Simulation summary

Within r²SCAN, the ScGe (0 0 1) surface in No. 63 is found to have a work function Φ of 3.70 eV.
the Fe$_{4}$Al$_{3}$Si (0 0 1) surface in No. 2 was studied in r²SCAN, where its work function Φ equals 4.26 eV.
Within r²SCAN, the Zr$_{6}$ON$_{5}$ (1 3 1) surface in No. 12 is found to have a work function Φ of 2.11 eV.
the Pd$_{5}$Se$_{4}$ (1 1 0) surface in No. 87 was studied in r²SCAN, where its work function Φ equals 5.14 eV.
Within r²SCAN, the V$_{4}$W$_{3}$ (1 1 2) surface in No. 139 is found to have a work function Φ of 4.56 eV.
The (130) surface of Ti2N in Cmcm was studied in PBEsol, where its work function Φ equals 3.52 eV.
the La$_{2}$InSb (0 1 0) surface in No. 63 was studied in r²SCAN, where its work function Φ equals 3.57 eV.
Within PBEsol, the VCrC$_{2}$ (2 1 0) surface in No. 123 is found to have a work function Φ of 4.59 eV.
Within r²SCAN, the (041) surface of Fe2Rh5Si in Pbam is found to have a work function Φ of 4.81 eV.
Within r²SCAN+rVV10, the (11-20) surface of Y3Zn2Al in P-3m1 is found to have a work function Φ of 3.73 eV.
the Ho$_{3}$Te$_{2}$ (1 0 0) surface in No. 62 was studied in r²SCAN, where its work function Φ equals 3.45 eV.
Within LDA, the Mg$_{6}$Cu$_{2}$In (1 1 0) surface in No. 71 is found to have a work function Φ of 3.98 eV.